First-principles data

According to DFT-r2SCAN, Cs4Se2TeS3 (Cc) (P1 order with 38% unlike pairs) (remark: doubtful: a label or description may not fit the structure that was computed) has an energy relative to the P1 order with 75% unlike pairs of -3.985 meV/atom.